Computed values

aqueous half-reaction [VO2F2(OH)]²⁻ + H⁺ + e⁻ ⇌ [VOF2(OH)2]²⁻ / ωB97M-V/SMD//B3LYP-D4 with 12 explicit outer waters (remark: the method's mean absolute error on like measurements is 0.19 V) / standard potential E° vs. SHE 1.02 V
O-doped GaAlAs2 (P-4m2, 3.12% of As sites substituted, 6.8×10²⁰ cm⁻³), ordered alloy, neutral dopants (periodic supercell), pristine r2SCAN lattice, site symmetry C_s, spin-orbit coupling excluded / TASK on r2SCAN geometries (remark: not checked against measurements; another form is close in energy, and other methods may prefer it) / doping-induced valence band edge shift (aligned at the host cores) -0.076 eV / unfolded spectral weight of the valence band maximum 89 % / percentage contribution of oxygen to the valence band maximum (VBM) 0.8 % / energy of the minority-spin valence band edge relative to the majority-spin edge 0.020 eV / conduction-band shift ΔE_c relative to the undoped crystal, aligned at the host cores -0.008 eV / Bloch character retained by the conduction band edge 74 %